Simulation summary

Task: estimate the DFT-HSE06 result for the (100) facet of monoclinic rhodium silver fluoride (RhAg₂F₈) [C2/m, monoclinic] (slab thickness = 14.5 Å) (remark: doubtful: it includes the strain energy of another functional's geometry).
Answer: γ_surf 0.34 J/m2

Task: estimate the HSE12s result for the (010) facet of monoclinic Au-Ag-Sn compound Au₆Ag₅Sn [C2/m, monoclinic] (slab thickness = 13.1 Å) (remark: doubtful: it includes the strain energy of another functional's geometry).
Answer: γ_surf 0.89 J/m2